Calculated properties

BLYP gives BaMgCd (P-6m2, hexagonal) (remark: doubtful: it relaxed to a cell whose proportions differ from the given one's by over 8%) a ΔEf of -0.3 eV atom⁻¹.